Computed values

Compound & Symmetry & Method & Remark & Result & experiment \\
\hline
RhSbTe & #198 & r2SCAN+rVV10 & - & cell volume per atom 22.1 A^3/atom & - \\
manganese(II) metavanadate & #98 & GGA-PBE & - & largest local moment 3.61 μ_B; μ_0M 0.00 T; E(lowest non-FM order) − E(FM) -8.8 meV per magnetic atom & - \\
LiScTe2 & #164 & r2SCAN+rVV10 & - & formation energy from the elements -1.40 eV atom⁻¹ & - \\
Fe2TaIn & #225 & r²SCAN & - & magnetization M 0.00 μ_B/atom & - \\
LiBCO4 & I-4 & r²SCAN & - & density 2.95 g/cm3; crystal binding energy relative to isolated atoms 5.75 eV atom⁻¹ & - \\
Rb2FeO3 & #63 & r2SCAN+U & - & density 3.79 g/cm3; decomposition energy (negative if stable) 40 meV/atom & - \\
Cs9Ni8O17 & P-1 & r²SCAN & the magnetic order is undecided & largest local moment 0.97 μ_B; μ_0M 0.08 T; E(lowest non-FM order) − E(FM) 0.0 meV per magnetic atom & - \\
Ba2B5O9Cl & Cc & r²SCAN & - & density 3.69 g/cm3; decomposition energy (negative if stable) 35 meV/atom; crystal binding energy relative to isolated atoms 6.47 eV atom⁻¹ & Ba2B5O9Cl (Pnn2): density 3.75 g/cm³ (Eu-doped) \\
BaZnAl & #62 & LDA & - & formation energy from the elements -0.23 eV atom⁻¹ & - \\
Pb2Fe(CN)6 & P-3 & r2SCAN+rVV10 & - & magnetization M 0.00 μ_B/atom & - \\
CeTa2O6 & #2 & GGA-PBE & - & magnetization M 0.11 μ_B/atom & - \\
Li2HfTaO4 & #119 & r²SCAN & - & shear modulus G 104 GPa; Young's modulus of elasticity 265 GPa & - \\
1T-ZrS2 & P-3m1 & r²SCAN & - & reaction energy for loss of solid sulfur 1.39 eV per S atom; relative mass loss Δm/m_0 for the first S removal step 8.3 % & - \\
IrP3H6 & P-31m & r²SCAN & - & theoretical E_gap 3.41 eV & - \\
tribarium phosphate & #166 & r2SCAN+rVV10 & - & density 5.31 g/cm3; decomposition energy (negative if stable) -163 meV/atom; crystal binding energy relative to isolated atoms 6.03 eV atom⁻¹ & density 5.25 g/cm³ \\
AlNbCl8 & #63 & r2SCAN+rVV10 & - & theoretical E_gap 2.37 eV & - \\
MoBrF2 & #141 & r2SCAN+U & - & largest local moment 1.72 μ_B; μ_0M 0.00 T; E(lowest non-FM order) − E(FM) -37 meV per magnetic atom & - \\
Sr2NiRhO6 & #225 & r²SCAN & - & cell volume per atom 11.9 A^3/atom & - \\
MgZr5V4F30 & #148 & r2SCAN+U & - & bulk modulus K 7 GPa & - \\
Cr3WO6 & #146 & HSE & - & theoretical smallest valence-to-conduction band separation at the same k-point 2.16 eV; density 7.18 g/cm3 & - \\
antifluorite potassium monoxide & - & r2SCAN+rVV10 & - & bulk modulus K 34 GPa & - \\
FeZn3 & #221 & r²SCAN & - & magnetization M 0.56 μ_B/atom & - \\
Sr2MnAlO5 & #46 & HSE & - & cell volume per atom 13.0 A^3/atom & - \\
dilithium carbonate & #9 & r2SCAN0 & - & formation energy from the elements -2.05 eV atom⁻¹ & Li2CO3 (C2/c): formation enthalpy -1215.9 kJ/mol (298 K) \\
Pb2HoSI5 & P-3m1 & GGA-PBE & 4f levels left out & theoretical smallest valence-to-conduction band separation at the same k-point 2.56 eV & - \\
SrLaTiO4 & #12 & r²SCAN & - & largest local moment 0.58 μ_B & - \\
CrWO4 & #12 & r2SCAN+rVV10 & - & cell volume per atom 10.4 A^3/atom & - \\
La2O2(TeO3) & #9 & GGA-PBE & - & theoretical smallest valence-to-conduction band separation at the same k-point 2.68 eV & - \\
Th2SbTe4 & #137 & r2SCAN+rVV10 & - & cell volume per atom 30.5 A^3/atom & - \\
cubic perovskite SrIrO3 & Pm-3m & r²SCAN & - & magnetization M 0.00 μ_B/atom & - \\
rubidium dibromoiodate & #205 & r2SCAN+rVV10 & - & density 4.05 g/cm3; crystal binding energy relative to isolated atoms 2.38 eV atom⁻¹ & RbIBr2 (phase not stated): density 3.84 g/cm³ \\
Na3Ba2V2Se8 & #1 & r²SCAN & - & magnetization M 0.07 μ_B/atom & - \\